DFT results

CaMnTi(PO4)3 (space group Cc) by r2SCAN+U -> square root of the a-axis mean-square displacement of O at 298 K 0.114 Å, RMS atomic displacement (O, b axis, 298 K) 0.116 Å, rms displacement of O along c at 298 K 0.108 Å
LaYO2(O2) (space group No. 8) by r2SCAN -> square root of the a-axis mean-square displacement of La at 298 K 0.065 Å, RMS atomic displacement (La, b axis, 298 K) 0.065 Å, rms displacement of La along c at 298 K 0.068 Å, square root of the a-axis mean-square displacement of Y at 298 K 0.071 Å, RMS atomic displacement (Y, b axis, 298 K) 0.070 Å, rms displacement of Y along c at 298 K 0.063 Å
K2Li14Pb3O14 (space group No. 71) by r2SCAN -> square root of the a-axis mean-square displacement of K at 298 K 0.160 Å, RMS atomic displacement (K, b axis, 298 K) 0.189 Å, rms displacement of K along c at 298 K 0.165 Å, square root of the a-axis mean-square displacement of Li at 298 K 0.100 Å, RMS atomic displacement (Li, b axis, 298 K) 0.117 Å, rms displacement of Li along c at 298 K 0.112 Å
Fe4O3F5 (space group No. 63) by r2SCAN+U -> square root of the a-axis mean-square displacement of Fe at 298 K 0.077 Å, RMS atomic displacement (Fe, b axis, 298 K) 0.071 Å, rms displacement of Fe along c at 298 K 0.070 Å, square root of the a-axis mean-square displacement of O at 298 K 0.103 Å, RMS atomic displacement (O, b axis, 298 K) 0.068 Å, rms displacement of O along c at 298 K 0.074 Å
monazite NdPO4 by r2SCAN -> square root of the a-axis mean-square displacement of O at 298 K 0.083 Å, RMS atomic displacement (O, b axis, 298 K) 0.089 Å, rms displacement of O along c at 298 K 0.086 Å
Cs2Zn3S4 (space group Ibam) by r2SCAN+rVV10 -> square root of the a-axis mean-square displacement of S at 298 K 0.105 Å, RMS atomic displacement (S, b axis, 298 K) 0.106 Å, rms displacement of S along c at 298 K 0.110 Å
LaAgO2 (space group P63/mmc) by r2SCAN -> rms displacement of Ag along c at 298 K 0.090 Å, 298 K rms displacement ⟨u_⊥c²⟩^(1/2) of silver atoms 0.160 Å, rms displacement of La along c at 298 K 0.129 Å, 298 K rms displacement ⟨u_⊥c²⟩^(1/2) of lanthanum atoms 0.075 Å, rms displacement of O along c at 298 K 0.096 Å, 298 K rms displacement ⟨u_⊥c²⟩^(1/2) of oxygen atoms 0.105 Å
RbZn4As3 (space group P4/mmm) by r2SCAN -> rms displacement of Rb along c at 298 K 0.160 Å, 298 K rms displacement ⟨u_⊥c²⟩^(1/2) of rubidium atoms 0.158 Å, rms displacement of Zn along c at 298 K 0.149 Å, 298 K rms displacement ⟨u_⊥c²⟩^(1/2) of zinc atoms 0.123 Å, rms displacement of As along c at 298 K 0.114 Å, 298 K rms displacement ⟨u_⊥c²⟩^(1/2) of arsenic atoms 0.119 Å
PrNiIn (space group No. 189) by r2SCAN -> rms displacement of Pr along c at 298 K 0.096 Å, 298 K rms displacement ⟨u_⊥c²⟩^(1/2) of praseodymium atoms 0.098 Å, rms displacement of Ni along c at 298 K 0.108 Å, 298 K rms displacement ⟨u_⊥c²⟩^(1/2) of nickel atoms 0.112 Å, rms displacement of In along c at 298 K 0.103 Å, 298 K rms displacement ⟨u_⊥c²⟩^(1/2) of indium atoms 0.094 Å
Ba2Bi2O2Se3 (space group No. 12) by r2SCAN+rVV10 -> square root of the a-axis mean-square displacement of Ba at 298 K 0.101 Å, RMS atomic displacement (Ba, b axis, 298 K) 0.097 Å, rms displacement of Ba along c at 298 K 0.107 Å, square root of the a-axis mean-square displacement of Bi at 298 K 0.108 Å, RMS atomic displacement (Bi, b axis, 298 K) 0.099 Å, rms displacement of Bi along c at 298 K 0.098 Å
SiPN3 (space group No. 9) by r2SCAN -> square root of the a-axis mean-square displacement of Si at 298 K 0.054 Å, RMS atomic displacement (Si, b axis, 298 K) 0.055 Å, rms displacement of Si along c at 298 K 0.051 Å, square root of the a-axis mean-square displacement of P at 298 K 0.052 Å, RMS atomic displacement (P, b axis, 298 K) 0.053 Å, rms displacement of P along c at 298 K 0.050 Å
Er3CuGeS7 (space group No. 173) by r2SCAN -> rms displacement of S along c at 298 K 0.095 Å, 298 K rms displacement ⟨u_⊥c²⟩^(1/2) of sulfur atoms 0.086 Å
ferroelectric CsH2PO4 by r2SCAN -> square root of the a-axis mean-square displacement of P at 298 K 0.112 Å, RMS atomic displacement (P, b axis, 298 K) 0.153 Å, rms displacement of P along c at 298 K 0.157 Å, square root of the a-axis mean-square displacement of O at 298 K 0.160 Å, RMS atomic displacement (O, b axis, 298 K) 0.212 Å, rms displacement of O along c at 298 K 0.191 Å
Cs2GaSb2 (space group No. 62) by r2SCAN+rVV10 -> square root of the a-axis mean-square displacement of Cs at 298 K 0.196 Å, RMS atomic displacement (Cs, b axis, 298 K) 0.173 Å, rms displacement of Cs along c at 298 K 0.175 Å, square root of the a-axis mean-square displacement of Ga at 298 K 0.142 Å, RMS atomic displacement (Ga, b axis, 298 K) 0.154 Å, rms displacement of Ga along c at 298 K 0.113 Å
Ca4Ta2O9 (space group No. 14) by r2SCAN -> square root of the a-axis mean-square displacement of O at 298 K 0.088 Å, RMS atomic displacement (O, b axis, 298 K) 0.084 Å, rms displacement of O along c at 298 K 0.089 Å
jadeite (NaAlSi2O6) (space group C2/c) by r2SCAN -> square root of the a-axis mean-square displacement of Na at 298 K 0.124 Å, RMS atomic displacement (Na, b axis, 298 K) 0.085 Å, rms displacement of Na along c at 298 K 0.103 Å, square root of the a-axis mean-square displacement of Al at 298 K 0.062 Å, RMS atomic displacement (Al, b axis, 298 K) 0.061 Å, rms displacement of Al along c at 298 K 0.062 Å
BaSnOTe (space group No. 62) by r2SCAN+rVV10 -> square root of the a-axis mean-square displacement of Ba at 298 K 0.116 Å, RMS atomic displacement (Ba, b axis, 298 K) 0.097 Å, rms displacement of Ba along c at 298 K 0.103 Å, square root of the a-axis mean-square displacement of Sn at 298 K 0.123 Å, RMS atomic displacement (Sn, b axis, 298 K) 0.114 Å, rms displacement of Sn along c at 298 K 0.110 Å
C4H14Al2N2O10P2 (space group No. 14) by r2SCAN+rVV10 -> square root of the a-axis mean-square displacement of Al at 298 K 0.094 Å, RMS atomic displacement (Al, b axis, 298 K) 0.072 Å, rms displacement of Al along c at 298 K 0.080 Å, square root of the a-axis mean-square displacement of C at 298 K 0.137 Å, RMS atomic displacement (C, b axis, 298 K) 0.127 Å, rms displacement of C along c at 298 K 0.119 Å
Pb4Cu(SO4)2(OH)6 (space group No. 2) by r2SCAN -> square root of the a-axis mean-square displacement of H at 298 K 0.164 Å, RMS atomic displacement (H, b axis, 298 K) 0.186 Å, rms displacement of H along c at 298 K 0.180 Å, square root of the a-axis mean-square displacement of S at 298 K 0.124 Å, RMS atomic displacement (S, b axis, 298 K) 0.104 Å, rms displacement of S along c at 298 K 0.101 Å
CuZn2(AsO4)2 (space group No. 2) by r2SCAN -> square root of the a-axis mean-square displacement of As at 298 K 0.068 Å, RMS atomic displacement (As, b axis, 298 K) 0.078 Å, rms displacement of As along c at 298 K 0.082 Å, square root of the a-axis mean-square displacement of O at 298 K 0.093 Å, RMS atomic displacement (O, b axis, 298 K) 0.099 Å, rms displacement of O along c at 298 K 0.109 Å
Co6Al5Si (space group No. 65) by r2SCAN -> square root of the a-axis mean-square displacement of Co at 298 K 0.059 Å, RMS atomic displacement (Co, b axis, 298 K) 0.059 Å, rms displacement of Co along c at 298 K 0.057 Å, square root of the a-axis mean-square displacement of Al at 298 K 0.062 Å, RMS atomic displacement (Al, b axis, 298 K) 0.062 Å, rms displacement of Al along c at 298 K 0.060 Å
La3AgGeTe7 (space group No. 173) by r2SCAN+rVV10 -> rms displacement of Ag along c at 298 K 0.210 Å, 298 K rms displacement ⟨u_⊥c²⟩^(1/2) of silver atoms 0.115 Å, rms displacement of La along c at 298 K 0.102 Å, 298 K rms displacement ⟨u_⊥c²⟩^(1/2) of lanthanum atoms 0.100 Å, rms displacement of Ge along c at 298 K 0.091 Å, 298 K rms displacement ⟨u_⊥c²⟩^(1/2) of germanium atoms 0.108 Å
6H-perovskite Ba3MgSb2O9 by r2SCAN -> rms displacement of O along c at 298 K 0.093 Å, 298 K rms displacement ⟨u_⊥c²⟩^(1/2) of oxygen atoms 0.094 Å
CuNb3O8 (space group P21/c) by r2SCAN -> square root of the a-axis mean-square displacement of O at 298 K 0.085 Å, RMS atomic displacement (O, b axis, 298 K) 0.081 Å, rms displacement of O along c at 298 K 0.084 Å